{"formula": "tetragonal HgAl2S4", "sg": "I-42m", "case": "(110) facet, slab: large", "xc": "r2SCAN+rVV10", "adsorption energy of NH3 by the try's functional [eV]": -1.44}